Computed values

Compound	Space group	Theory	Result
K2GeTe3O12	R-3m	DFT (r2SCAN)	average Bader charge of K 0.91 e; average Bader charge of Ge 2.63 e; average Bader charge of Te 3.51 e; average Bader charge of O -1.25 e
SrCu2Ga	P63/mmc	DFT (r2SCAN)	nearest-neighbour Cu–Ga distance 2.47 Å; nearest-neighbour Sr–Cu distance 3.01 Å
RuCo3La4O12	P-1	r²SCAN+U	electron occupation of the 4d subshell per ruthenium atom 5.6; VBM-referenced center of mass of the occupied Ru 4d partial DOS -4.49 eV; electron occupation of the 2p subshell per oxygen atom 4.9; VBM-referenced center of mass of the occupied O 2p partial DOS -2.96 eV
Mg4HfAu5	P4/mmm	DFT (r2SCAN)	CIE L* 90; CIELAB a* -1; colour coordinate b* 4; chroma (C*_ab) 4